| formula | space group | case | theory | remark | result |
|---|---|---|---|---|---|
| indium(III) antimonide | F-43m | Sb_In at the ISF on the (111) plane, defect charge 0, its bulk site taken as zero | r2SCAN (VASP) | not checked against measurements; the reference site may not be converged | site energy (0.5 Å from the fault's middle towards the cation face, in hexagonal stacking) -0.068 eV; site energy (3.3 Å from the fault's middle towards the anion face, in hexagonal stacking) -0.025 eV; site energy (4.3 Å from the fault's middle towards the cation face, in cubic stacking) -0.023 eV; site energy (7.1 Å from the fault's middle towards the anion face, in cubic stacking) 0.075 eV |
| reaction Al(N(CH3)2)2(MeCp)* → Al(N(CH3)2)2* + (MeCp)* on Al/Sc-terminated Al3Sc(111) | - | - | RPBE//rev-vdW-DF2 | - | activation barrier from the adsorbed reactant 0.21 eV; energy of the transition state relative to the gas-phase reactant 0.11 eV |
| O2 interstitial in melt-quenched amorphous InGaZnO4 (quench rate: 3 K/ps) | - | site bordering a void, geometry at charge 0: spin-triplet O2, both O atoms without metal bonds | r2SCAN | a learned potential made the glass; not checked against measurements, and a related check on crystals missed; one site in one model | effective correlation energy U 0.17 eV |
| ring-C5 adsorbed on Ru(0001) | - | ring-C5: a ring of bare carbon atoms | rev-vdW-DF2 | - | net Bader charge on the adsorbate -1.49 e; work function change on adsorption (one adsorbate per 1.02 nm²) 0.16 eV; highest harmonic wavenumber of the adsorbate 951 cm-1 |